CsTl4F5 in I4/m was studied in PBE, where its V/N equals 24.9 Å^3/atom. rhombohedral LaLiO6Ti2 in No. 146 was studied in r2SCAN, where its net spin moment equals 0.00 μB per atom. Within r2SCAN+U, monoclinic B3O6V in No. 15 is found to have a V/N of 10.9 Å^3/atom. Within r2SCAN, RbCuCr2O8 in C2/m (remark: the magnetic order is undecided) is found to have a net spin moment of 0.17 μB per atom.